Computed values

DFT-r2SCAN run on monoclinic TaNSe in P21/c finished: shortest Se nearest-neighbour distance = 2.622 Å, longest Se–neighbour distance in the first coordination sphere = 3.524 Å
DFT-PBEsol run on monoclinic Ti2FeS2Se2 in C2/m finished: shortest Se nearest-neighbour distance = 2.368 Å, longest Se–neighbour distance in the first coordination sphere = 2.566 Å